{"compound": "tetragonal CdNa2S4Si", "space_group": "I-42m, #121", "method": "HSE06", "average volume per atom [A^3/atom]": 21.0}
{"compound": "cubic InPd2Zn", "space_group": "Fm-3m, #225", "system": "(110)-oriented surface, 8.9 Å film", "method": "r²SCAN+D3(BJ)", "computed VBM–CBM gap [eV]": 0.00}
{"compound": "chalcopyrite silver aluminum sulfide", "space_group": "I-42d, #122", "system": "rhodium dopant on a silver site (RhAg), 1 in 10", "method": "LDA", "total spin magnetic moment of the cell [μ_B]": 2, "max. atomic spin moment m_s [μ_B]": 1.313}
{"compound": "orthorhombic Al3Au2Hf2IrZr", "space_group": "Amm2, #38", "system": "(010)-oriented surface, 11.6 Å film", "method": "WC", "WF [eV]": 3.73}
{"compound": "tetragonal Au4Ga3La2Si", "space_group": "P-4m2, #115", "system": "neutral lanthanum antisite on the gallium site (LaGa) (4-fold site), 30-atom cell", "method": "HSE06", "electronic DOS in a window of about ±0.4 eV centered on the Fermi energy [states/eV per atom]": 0.374}
{"compound": "orthorhombic ordered Ga0.25Al0.75As0.75Sb0.25", "space_group": "Pmm2, #25", "system": "neutral arsenic antisite on the gallium site (AsGa), 32-atom cell", "method": "PBEsol", "computed ε(lowest unoccupied) − ε(highest occupied) [eV]": 0.096}
{"compound": "trigonal ordered Ga0.75Al0.25P", "space_group": "P3m1, #156", "system": "neutral gallium antisite on the phosphorus site (GaP) (site 3 of 8), 48-atom cell, from the pure elements", "method": "r2SCAN", "formation enthalpy [eV]": 2.82}
{"compound": "rhombohedral AsKLi2", "space_group": "R-3m, #166", "method": "r2SCAN", "electron effective mass [m₀]": 0.23}
{"compound": "tetragonal OsTa3", "space_group": "P4/mmm, #123", "method": "PET-OMat-S (machine-learned potential)", "average volume per atom [A^3/atom]": 17.2}
{"compound": "cubic Mo7Ni", "space_group": "Im-3m, #229", "method": "LDA", "electronic DOS in a window of about ±0.4 eV centered on the Fermi energy [states/eV per atom]": 0.904}
{"compound": "bcc Fe", "space_group": "Im-3m", "system": "Pd substituting for Fe, 3.12% Pd", "method": "PBEsol", "electronic DOS in a window of about ±0.4 eV centered on the Fermi energy [states/eV per atom]": 0.963, "spin polarisation in the vicinity of the Fermi level [%]": 24.41, "total spin magnetic moment of the cell [μ_B]": 68.16, "max. atomic spin moment m_s [μ_B]": 2.299}
{"compound": "Ti8Al2CN5", "space_group": "P-3m1", "system": "Ga substituting for Al, 16.7% Ga", "method": "HSE06", "electronic DOS in a window of about ±0.4 eV centered on the Fermi energy [states/eV per atom]": 0.224}